Formula	Space group	System	Method	Result
cubic NbMo	Pm-3m, No. 221	-	PBE	volume 16.8 Å³/atom
orthorhombic Ta2WMoS8	Pmm2, No. 25	(010)-plane biaxial strain: -2%	r2SCAN+D3(BJ)	D(E) averaged from about 0.4 eV below to about 0.4 eV above EF 0.392 states/eV per atom; strain energy 14.24 meV/atom; direction-averaged in-plane stress σip (positive for tension) -6.038 GPa